Compound & Space group & Theory & Remark & Result \\
\hline
ScTi₃Sn₂N₂ & P3m1, #156 & r2SCAN meta-GGA & - & formation energy from the elements -1.21 eV/atom \\
Cd₂GeSiP₄ & I4̄, #82 & r2SCAN shifted to the HSE06 gap & - & calculated E_onset − E_g 0.28 eV; direct absorption edge (α = 10 μm⁻¹) 2.73 eV; absorption coefficient at 589 nm from direct transitions 0.040 per μm; ideal solar conversion efficiency of a 0.5 micron thick PV cell without phonon-assisted absorption 14.7 % \\
K2TbScTe4 & P2/m & r2SCAN+rVV10 & 4f levels left out & E_hull 9 meV atom⁻¹; ρ 4.90 g cm⁻³; formation energy with SOC -1.552 eV/atom \\
BaMg₆Tl₂ & P4/mmm, #123 & r2SCAN meta-GGA & - & CIELAB lightness 87; CIELAB a* (+ red, − green) 4; CIE 1976 b* coordinate -2; C*_ab 4 \\
Ag3Au8Zn2 & Cmmm & r2SCAN meta-GGA & - & formation energy from the elements -0.07 eV/atom \\
VCoB3 & Cmcm & r2SCAN meta-GGA & - & shear modulus of elasticity 223 GPa; Young's modulus 539 GPa; lateral contraction ratio ν 0.21; ρ 6.14 g cm⁻³; K 305 GPa; universal anisotropy index (5G_V/G_R + K_V/K_R − 6) 0.07 \\
Y₅AgZn₄ & P4/mmm, #123 & r2SCAN meta-GGA & - & volume 22.9 Å³/atom \\
ScTaCo₄ & F4̄3m, #216 & r2SCAN meta-GGA & - & first-neighbor distance r(Co–Co) 2.40 Å; nearest-neighbour bond length d(Sc–Co) 2.82 Å; nearest-neighbour bond length d(Ta–Co) 2.82 Å \\
VNi₄Zn₃ & P4/mmm, #123 & r2SCAN meta-GGA & - & electric field gradient (EFG) V_zz at vanadium nuclei 1.21 ×10²¹ V/m²; EFG asymmetry parameter η at the V site 0.00; V quadrupolar coupling constant C_Q (absolute value) 1.52 MHz; max. NQR freq. (V) 0.327 MHz \\
CuMgScTe₃ & P2₁/m, #11 & r2SCAN+rVV10 & - & calculated electronic band gap 0.50 eV \\
V8MoRu2 & C2/m & r2SCAN meta-GGA & - & elastic constant C46 -29.6 GPa \\
Sr₂AlUS₆ & P2₁/c, #14 & r2SCAN meta-GGA & - & formation energy from the elements -1.85 eV/atom \\
La3In4 & Cmcm & r2SCAN meta-GGA & - & Im ε_inter at ħω = 3 eV 10; Im ε_inter at ħω = 5 eV 6.8 \\
Au₂InTe₄ & I4₁/amd, #141 & r2SCAN+rVV10 & - & spectral width of the indefinite-permittivity range 0.36 eV; average interband ε₂ between 800 and 2500 nm 5.3 \\
YTiF7 & P21/c & HSE06 hybrid DFT & - & calculated minimum vertical gap between the valence and conduction bands 6.60 eV; calculated band gap including spin-orbit coupling 6.59 eV \\
Ca₃AgHf₃F₂₀ & P6₃/m, #176 & r2SCAN meta-GGA & - & n(Ag 4d) per atom summed over filled states 9.3; centre of gravity of the occupied Ag 4d states with respect to the top of the valence band -1.63 eV; n(Hf 5d) per atom summed over filled states 1.4; centre of gravity of the occupied Hf 5d states with respect to the top of the valence band -3.82 eV; n(F 2p) per atom summed over filled states 5.6; centre of gravity of the occupied F 2p states with respect to the top of the valence band -2.62 eV \\